Calculated properties

| Crystal | Case | Method | Remark | Result |
|---|---|---|---|---|
| amorphous In-Ga oxide (In:Ga = 1:5) | Ga atom (bonded to 4 O; 1.79 Å from the defect) at an O vacancy (charge +2; the missing O was bonded to 3 Ga; nearest metals Ga at 1.8 Å, Ga at 2.3 Å, Ga at 2.4 Å, Ga at 2.5 Å and In at 3.5 Å) | r²SCAN | such values missed their lab check; a learned potential made the glass | C_Q(⁷¹Ga) 8.1 MHz; electric field gradient asymmetry parameter 0.87 |
| amorphous 2:1:1 indium-gallium-zinc oxide | Ga atom (bonded to 4 O; 3.85 Å from the defect) at an O vacancy with one H 3.7 Å away (charge -1; as H on metal; the missing O was bonded to 1 In, 1 Ga and 1 Zn; the metals nearest to the vacant site are In at 2.2 Å, In at 2.6 Å, Ga at 3.3 Å, Zn at 3.6 Å and Ga at 3.8 Å) | HSE06 on r2SCAN geometries | such values missed their lab check; a learned potential made the glass; it may ionize in a larger cell; metals trap two of the electrons, and in HSE06 such forms are almost never as stable as charge +1; includes a lasting rearrangement of the glass | C_Q(⁷¹Ga) 10.5 MHz |
| amorphous GaZnO_x (Ga/Zn = 1/2) | Ga atom (neighbours O at 1.83, 1.84, 1.87 and 1.89 Å; nearest metal Zn at 3.08 Å; 1.97 Å from the defect) at an O vacancy (charge +2; the missing O was bonded to 1 Ga and 2 Zn; nearest metals Zn at 2.0 Å, Ga at 2.0 Å, Zn at 2.2 Å, Ga at 3.2 Å and Zn at 3.2 Å) | HSE06 on r2SCAN geometries | such values missed their lab check; a learned potential made the glass; includes a lasting rearrangement of the glass | C_Q(⁷¹Ga) -14.0 MHz; electric field gradient asymmetry parameter 0.79 |
| amorphous GaZnO_x (Ga/Zn = 5/1) | Ga atom (bonded to 4 O; 3.74 Å from the defect) at an O vacancy (charge +2; the missing O was bonded to 3 Ga; nearest metals Ga at 1.6 Å, Ga at 2.2 Å, Ga at 2.6 Å, Ga at 3.3 Å and Ga at 3.4 Å) | LAK on r2SCAN geometries | such values missed their lab check; a learned potential made the glass; includes a lasting rearrangement of the glass | C_Q(⁷¹Ga) -22.9 MHz |
| amorphous Ga-Zn oxide (Ga:Zn = 2:1) | Ga atom (bonded to 4 O; 3.60 Å from the defect) at an O vacancy (charge +2; the missing O was bonded to 2 Ga and 1 Zn; nearest metals Ga at 2.0 Å, Ga at 2.3 Å, Zn at 2.5 Å, Ga at 3.1 Å and Ga at 3.4 Å) | LAK on r2SCAN geometries | such values missed their lab check; a learned potential made the glass; includes a lasting rearrangement of the glass | C_Q(⁷¹Ga) 24.2 MHz |
| amorphous GaZnO_x (Ga/Zn = 1/1) | Ga atom (neighbours O at 1.79, 1.84, 1.85 and 1.90 Å; nearest metal Ga at 3.08 Å; 2.46 Å from the defect) at interstitial H (charge +1; as a hydroxyl; nearest metals Ga at 2.4 Å, Ga at 2.5 Å, Zn at 2.8 Å, Zn at 2.8 Å and Ga at 3.0 Å) | HSE06 on r2SCAN geometries | such values missed their lab check; a learned potential made the glass; the sign means little, as η is near 1 | C_Q(⁷¹Ga) -16.9 MHz; electric field gradient asymmetry parameter 0.92 |
| amorphous InGaO_x (In/Ga = 1/2) | Ga atom (bonded to 5 O; 3.02 Å from the defect) at an O vacancy (charge 0; the missing O was bonded to 3 Ga; nearest metals Ga at 1.5 Å, Ga at 1.5 Å, Ga at 2.4 Å, Ga at 3.0 Å and Ga at 3.0 Å) | r²SCAN | such values missed their lab check; a learned potential made the glass | C_Q(⁷¹Ga) -6.9 MHz; electric field gradient asymmetry parameter 0.10 |
| amorphous GaZnO_x (Ga/Zn = 1/5) | Ga atom (bonded to 4 O; 2.34 Å from the defect) at interstitial H (charge -1; as a hydroxyl; nearest metals Ga at 2.3 Å, Zn at 2.6 Å, Zn at 2.7 Å, Ga at 2.7 Å and Ga at 3.4 Å) | HSE06 on r2SCAN geometries | such values missed their lab check; a learned potential made the glass; metals trap two of the electrons, and in HSE06 such forms are almost never as stable as charge +1 | C_Q(⁷¹Ga) -13.8 MHz |